According to r2SCAN+rVV10, triclinic BiC3N3H6S6 [P-1] has a mean atomic volume of 15.1 Å³/atom. According to r2SCAN+rVV10, orthorhombic calcium palladium antimonide (Ca3PdSb2) [Pnma] has an average volume of calcium atoms by Bader partitioning of 15.4 Å³, an average volume of palladium atoms by Bader partitioning of 27.2 Å³ and an average volume of antimony atoms by Bader partitioning of 45.6 Å³. According to DFT (r2SCAN), rhombohedral cesium ruthenium oxide (CsRu2O8) [R-3m] has an unscreened plasma frequency of 0.77 eV, an rms Fermi velocity ⟨v_F²⟩^(1/2) of 0.80 ×10⁵ m/s, a figure of merit ρ_0λ of 71.4 ×10⁻¹⁶ Ω m², a lowest Drude plasma frequency of 0.74 eV, a largest principal plasma frequency of 0.82 eV and a ρ_0λ along the best axis of 60.1 ×10⁻¹⁶ Ω m². According to DFT (r2SCAN), triclinic Ag3ZnIn intermetallic [P-1] has an average volume of silver atoms by Bader partitioning of 18.3 Å³, an average volume of zinc atoms by Bader partitioning of 14.2 Å³ and an average volume of indium atoms by Bader partitioning of 19.3 Å³. At the DFT (r2SCAN) level, tetragonal strontium nickel copper arsenide (Sr2NiCu3As4) [P-4m2] shows a DOS at the Fermi level of 0.47 per eV per atom. At the DFT (r2SCAN) level, rhombohedral sodium magnesium neptunium oxide (NaMg2NpO6) [R3] shows a hole eff. mass (ab plane) of 3.7 m0 and a c-axis hole effective mass of 3.9 m0. At the r2SCAN+rVV10 level, monoclinic cesium manganese rhodium sulfide (Cs2MnRhS4) [C2/c] shows a hole effective mass along b of 5.8 m0, a hole mass m_h at 6 degrees from [101] of 7.0 m0 and a hole mass m_h at 12 degrees from [10−1] of 8.9 m0. According to r2SCAN+rVV10, C6H6CdN4 [P-1] has an average Bader charge of Cd of 1.23 e, an average Bader charge of C of 0.63 e, an average Bader charge of N of -1.39 e and an average Bader charge of H of 0.09 e.